Compound & Symmetry & System & Theory & Workfunction [eV] \\
\hline
(110)-oriented cubic RuCoGa$_2$ surface & Fm-3m & slab thickness = 8.3 Å & DFT-HSE06 & 4.74 \\
(110)-oriented tetragonal Zr$_4$CN surface & I4$_1$md & slab thickness = 10.8 Å & v2-sregTM & 3.20 \\
Ti$_2$PtNi$_2$ & - & (100) surface slab, thickness ≈ 10 Å, indices referred to the ordered cell, Pd substituted for the outermost Ni & DFT-PBEsol & 4.03 \\
(100)-oriented tetragonal SrNiAgGe surface & P4/nmm & slab thickness = 4.0 Å & DFT-PBEsol & 3.98 \\